TPSSh gives Al2Se3 (aluminum selenide) (Pna2_1, no. 33) (+1.6% uniaxial strain along [100]) a calculated band gap of 1.80 eV. Measurements on unstrained Al2Se3 (α) find a band gap of 3.1 eV.

HSE06 hybrid DFT gives Co2Ir (I4/mcm, no. 140) a calculated band gap of 0.00 eV.

PBEsol+DMFT predicts that Sc2ZrPd (P4/mmm, no. 123) has a calculated band gap of 0.00 eV.

OFR2 gives Cu3InSnBi (R3, no. 146) (on the lattice of Au3InSnBi) a calculated band gap of 0.00 eV.